DFT results

ZnAg3 (Imm2) by PET-MAD-S 1.6 (machine-learned potential) (remark: doubtful: the cell and its end members may not have kept one structure) => ΔH_mix from the P63/mmc end members Zn and Ag -20.88 meV/atom